According to r2SCAN+rVV10, the band of the antisymmetric C-H stretch of CH2 bonded to C and Si (mixed with the antisymmetric C-H stretch of CH2 bonded to two C; one mode per cell) at the reacting site after the step O-H* + O-Si(nPr)Cl2* → (O)2Si(nPr)Cl* + HCl (earlier: Si(nPr)Cl3 binds at O-H and loses Cl as HCl) on amorphous SiO2 with 4.1 OH per nm² (1.5 nm² cell) (remark: not checked against measurements; one small patch, and a learned potential made the glass; the product may have lower forms) has an absolute IR intensity A per cell (E-field perpendicular to the surface) of 0.0 km/mol.